crystal & case & theory & remark & adsorption energy ΔE$_{ads}$ of the unreacted species (more negative = more strongly bound) [eV] & overall reaction energy (isolated reactants to isolated products) [eV] & reaction energy before product desorption (relative to isolated reactants) [eV] & desorption energy of the gas-phase product [eV] \\
\hline
Si(100)-(2×1):Cl with one Cl per dimer atom & etch step (*Si)2(*SiCl)Si• + NF3(g) → (*Si)2(*SiCl)SiF + NF2(g) (the dangling bond taking F from NF3), 1.18 nm² surface cell & HSE06-D3(BJ)//r²SCAN+rVV10 with a ωB97M-V cluster correction & not checked against measurements & -0.13 & -3.25 & -3.36 & 0.11 \\